compound & symmetry & case & theory & remark & result \\
\hline
YSc$_4$In$_3$N$_8$ & C2/m & $\mathrm{C_{N}}$ (next to 2 In, 2 Sc and 2 Y), sublattice concentration 1/16 & DFT (PBEsol) & - & substitution energy 3.76 eV \\
VSnO$_4$ & I4$_1$md & (100) surface plane, thickness t = 9.8 Å & HSE03 & - & density of states within about 0.2 eV of the Fermi level 0.123 states/eV per atom; spin polarisation near the Fermi level 100 %; largest spin moment on one atom 1.565 μB \\
Sr2MgAl7 & P-4m2 & Si substituting for Al (site 3 of 5), 1 in 28 & r²SCAN+rVV10 & doubtful: it includes the strain energy of another functional's geometry & substitution energy 0.33 eV \\
Pt$_4$Pd$_5$Ge$_4$ & I4/m & (101) surface plane, thickness t = 3.7 Å & r2SCAN meta-GGA & - & density of states within about 0.2 eV of the Fermi level 0.531 states/eV per atom \\
BaMgAg & Pnma & - & r²SCAN+SOC & doubtful: it includes the strain energy of another functional's geometry & energy of formation -0.20 eV per atom \\
ScGeBiTe4 & R3m & - & rev-vdW-DF2 & - & energy of formation -0.54 eV per atom \\
TiTa$_2$Nb$_3$C$_3$ & R3 & - & DFT (PBEsol) & - & density of states within about 0.4 eV of the Fermi level 0.568 states/eV per atom \\
BaIr & P6$_3$/mmc & neutral $\mathrm{V_{Ba}}$, 32-atom simulation cell, Ba-rich chemical potentials & r2SCAN meta-GGA & - & defect formation energy 3.03 eV \\
CaRuO$_4$ & I4$_1$ & neutral $\mathrm{O_{i}}$, 24 atoms per supercell & r²SCAN+rVV10 & - & net spin moment of the cell 0.000 μB; largest spin moment on one atom 0.912 μB \\
MgAuP & P3m1 & neutral $\mathrm{V_{P}}$ (7-fold site), 24 atoms per supercell & DFT-LDA & doubtful & density of states within about 0.4 eV of the Fermi level 0.203 states/eV per atom \\
Pb$_4$CdS$_5$ & Immm & (100) surface plane, thickness t = 4.1 Å & DFT (PBEsol) & doubtful: the cells may differ in a second way, such as a distortion that only some of them made, so their differences needn't come from the stated change & surface energy 0.26 J/m² \\
Pt$_4$CuSn & C2/m & (100) surface plane, thickness t = 4.4 Å & BEEF-vdW & doubtful: it includes the strain energy of another functional's geometry & surface energy 1.17 J/m² \\
BaTeS$_3$ & Pnma & $\mathrm{Cs_{Ba}}$, sublattice concentration 1/8 & DFT-LDA & doubtful: it includes the strain energy of another functional's geometry & substitution energy 3.24 eV \\
Cu2HgSiS4 & Pmn21 & C substituting for S (site 3 of 3), 12.5% C & DFT (PBEsol) & doubtful & calculated widest gap near the Fermi level 0.551 eV \\
MgCdSSe & P3m1 & - & mBEEF & - & calculated band gap 2.54 eV \\
Cs$_2$AgAuTe$_2$ & P-6m2 & (11-20) surface plane, thickness t = 7.1 Å & HSE06 hybrid DFT & - & electron affinity 2.23 eV \\
Ga$_5$AlPAs$_5$ & Cm & $\mathrm{Sb_{As}}$ (site 4 of 5), sublattice concentration 1/20 & HSE06 hybrid DFT & - & calculated widest gap near the Fermi level 1.565 eV; calculated gap between filled and empty levels 1.565 eV \\
Ag3AsSe4 & Pmn21 & - & GW (G₀W₀@r²SCAN) & - & calculated band gap 0.80 eV \\
Ca$_5$Au$_4$In & P4/mmm & (101) surface plane, thickness t = 10.5 Å & DFT (PBEsol) & - & mean distance to the nearest neighbour 3.009 Å; distance between the film's outermost nuclei 9.795 Å; shortest distance between two atoms 2.859 Å \\
MgPdGa & P-62m & (10-10) surface plane, thickness t = 21.3 Å & DFT (PBEsol) & - & work function 4.31 eV \\
InGaAl2S4Se2 & Cm & - & HSE06+D3 & - & calculated band gap 2.42 eV \\
Ti$_2$InN & R3m & (11-20) surface plane, thickness t = 4.6 Å & DFT-LDA & - & density of states within about 0.2 eV of the Fermi level 0.561 states/eV per atom \\
Sr2NF & Fd-3m & - & HSE06 hybrid DFT & - & calculated smallest direct gap 2.488 eV \\
ScPdGa & Pnma & - & r2SCAN meta-GGA & - & energy of formation -0.91 eV per atom \\
CrSeBr & Pmmn & sheet, 1 layer & TASK & - & net moment 1.00 μB per atom \\
V$_3$W$_3$N$_4$ & P4mm & (110) surface plane, thickness t = 4.1 Å & HSE06 hybrid DFT & - & calculated band gap 0.00 eV \\
La$_2$TaNbO$_8$ & P2 & - & r2SCAN meta-GGA & - & lattice constant a 5.311 Å; lattice constant b 5.711 Å; lattice constant c 5.487 Å; β of the conventional cell 96.30 ° \\
CsAgCl2 & P4/nmm & (001) surface, 9.7 Å film & DFT (PBEsol) & - & ionization potential 5.22 eV \\
SrLaAgIn & F-43m & - & HSE06 hybrid DFT & - & density of states within about 0.2 eV of the Fermi level 0.624 states/eV per atom; mean Fermi velocity 4.735 10⁵ m/s \\
TaCo$_5$Al$_4$ & P4/mmm & - & optB86b-vdW & - & density of states within about 0.2 eV of the Fermi level 0.396 states/eV per atom \\
Ag$_4$ZnIn$_2$ & C2/m & (100) surface plane, thickness t = 5.8 Å & r2SCAN meta-GGA & - & surface energy 0.73 J/m² \\
Hf$_3$Co$_2$NiSi$_3$ & P3m1 & - & DFT (PBEsol) & - & energy of formation -0.49 eV per atom \\